Calculated properties

Crystal, Theory, Remark, Result
Cmc2_1 K2Se3(110)/Fm-3m Cs2TeCl6(111) junction, r2SCAN+rVV10 with HSE06 band edges, -, valence offset (film less substrate) 2.23 eV; conduction offset (film less substrate) 0.529 eV
film of Pm-3m LaZn(110) on Imma Zn2SnO4(001) [spinel (100)], r2SCAN+rVV10, this method failed a lab check: work of separation, work of separation 2.95 J/m²
film of P6_3/mmc Ti2GaN(0001) on Im-3m W(111), r2SCAN+rVV10, -, work of separation 4.60 J/m²; shortest distance across 2.48 Å; contact potential 0.596 eV
film of Fm-3m Cu(100) on R-3m Ba2NF(10-14), r2SCAN+rVV10, -, shortest distance across 1.83 Å; interface dipole 2.78 eV